Computed values

1. GaCo₂Pr (space group P2/m, monoclinic): DFT-r2SCAN density of states at the Fermi energy 0.44 per eV per atom
2. Pt₅Pd₆Zr (space group Immm, orthorhombic): DFT-r2SCAN density of states at the Fermi energy 1.07 per eV per atom
3. La2ScSnO (space group P4/mmm): DFT-r2SCAN density of states at the Fermi energy 0.50 per eV per atom
4. IrRhLa₂P₂O₂ (space group P4̄m2, tetragonal): DFT-r2SCAN density of states at the Fermi energy 0.46 per eV per atom
5. Cu₄Bi₂S₅ (space group R3̄m, rhombohedral): DFT-r2SCAN density of states at the Fermi energy 0.37 per eV per atom
6. Ba3Pt7Au2 (space group R-3m): DFT-r2SCAN density of states at the Fermi energy 0.51 per eV per atom
7. V4GaC2 (space group Cmcm): DFT-r2SCAN density of states at the Fermi energy 0.55 per eV per atom
8. Sn₄Ga₂In₅ (space group C2/m, monoclinic): DFT-r2SCAN density of states at the Fermi energy 0.42 per eV per atom
9. In₄Ni₂Er₅ (space group Pbam, orthorhombic): DFT-r2SCAN density of states at the Fermi energy 0.57 per eV per atom
10. LaSrN₄ (space group C2, monoclinic): DFT-r2SCAN density of states at the Fermi energy 0.48 per eV per atom
11. ThFe4P2 (space group Pnnm): DFT-r2SCAN density of states at the Fermi energy 0.48 per eV per atom
12. Ir₅Mo₄Mg (space group P4/mmm, tetragonal): DFT-r2SCAN density of states at the Fermi energy 0.50 per eV per atom
13. U₂PN₂ (space group P3̄m1, trigonal): DFT-r2SCAN density of states at the Fermi energy 0.54 per eV per atom
14. SrIr6SiSb3 (space group P-6m2): DFT-r2SCAN density of states at the Fermi energy 0.34 per eV per atom
15. SmAuSn (space group P63mc): DFT-r2SCAN density of states at the Fermi energy 0.14 per eV per atom
16. Ru₂Ba₃O₇ (space group Cmmm, orthorhombic): r2SCAN+rVV10 density of states at the Fermi energy 0.17 per eV per atom
17. Zn₃CuCa₂ (space group Fmmm, orthorhombic): DFT-r2SCAN density of states at the Fermi energy 0.52 per eV per atom
18. YCmO4 (space group R-3m): DFT-r2SCAN density of states at the Fermi energy 0.67 per eV per atom
19. Co₄EuCeSi₄ (space group P4/mmm, tetragonal): DFT-r2SCAN density of states at the Fermi energy 0.64 per eV per atom
20. Ca₄BaGe₃ (space group P4/mmm, tetragonal): DFT-r2SCAN density of states at the Fermi energy 0.36 per eV per atom
21. SnGa₂Ba₃Ge (space group Imm2, orthorhombic): DFT-r2SCAN density of states at the Fermi energy 0.32 per eV per atom
22. Al₃CuTb₃Ge₂ (space group P6̄2m, hexagonal): DFT-r2SCAN density of states at the Fermi energy 0.38 per eV per atom
23. Zn₃FeTi₈ (space group P4/mmm, tetragonal): DFT-r2SCAN density of states at the Fermi energy 0.75 per eV per atom
24. ordered Ba₀.₇₅Ca₀.₂₅Pt₂ (space group R3m, rhombohedral): DFT-r2SCAN density of states at the Fermi energy 0.54 per eV per atom
25. Ir₄Ce₂LiSi₃ (space group P4̄m2, tetragonal): DFT-r2SCAN density of states at the Fermi energy 0.98 per eV per atom
26. Ga₃Cu₃Mg (space group R3̄, rhombohedral): DFT-r2SCAN density of states at the Fermi energy 0.22 per eV per atom
27. Pt₆PdNb (space group Fmmm, orthorhombic): DFT-r2SCAN density of states at the Fermi energy 0.64 per eV per atom
28. Ba₆Si₂I₃Br (space group C2/m, monoclinic): r2SCAN+rVV10 density of states at the Fermi energy 0.15 per eV per atom
29. Al₂₂Y₃La₃ (space group Cm, monoclinic): DFT-r2SCAN density of states at the Fermi energy 0.30 per eV per atom
30. BiInCoLa₄ (space group Cmcm, orthorhombic): DFT-r2SCAN density of states at the Fermi energy 0.65 per eV per atom
31. Zn₄Ag₃Mg (space group Immm, orthorhombic): DFT-r2SCAN density of states at the Fermi energy 0.25 per eV per atom
32. TlMo3Te3 (space group P63/m): r2SCAN+rVV10 density of states at the Fermi energy 0.061 per eV per atom